Calculated properties

The (112) face of TaNiAs (Pnma, #62) (spin polarisation off) was studied in DFT-r2SCAN, where its surface energy equals 1.3 J/m2.

Within r2SCAN+rVV10, the (10-1) face of Na2ZrSnTe4 (P2/c, #13) is found to have a surface energy of 0.3 J/m2.

Within DFT-r2SCAN, the (112) face of V3WRe4OsAl (I4/mmm, #139) is found to have a surface energy of 3.7 J/m2.

The (130) face of AlIr2O6 (Pbcn, #60) was studied in DFT-r2SCAN, where its surface energy equals 1.6 J/m2.

Within r2SCAN+rVV10, the (110) face of TlInCl2 (P2_13, #198) is found to have a surface energy of 0.2 J/m2.

The (0001) surface of ScGe4Te2 (P-3m1) was studied in DFT-r2SCAN, where its surface energy equals 0.0 J/m2.

Within r2SCAN+rVV10, the (110) face of Ge2ON2 (Imm2, #44) (remark: may be polar) is found to have a surface energy of 2.1 J/m2.

Within DFT-r2SCAN, the (01-11) surface of ScTa3N4 (P-3m1) is found to have a surface energy of 1.9 J/m2.

Within r2SCAN+rVV10, the (12-31) face of BiTe2 (P-3m1, #164) (remark: perhaps lowered by a distortion) is found to have a surface energy of 0.3 J/m2.

The (102) face of LiMg2InTe4 (I-42m, #121) was studied in r2SCAN+rVV10, where its surface energy equals 0.5 J/m2.

Within r2SCAN+D4, the (041) face of TiTe5 (Cmcm, #63) is found to have a surface energy of 0.2 J/m2.

The (11-23) surface of ZrVZn4 (P63mc) was studied in DFT-r2SCAN, where its surface energy equals 1.8 J/m2.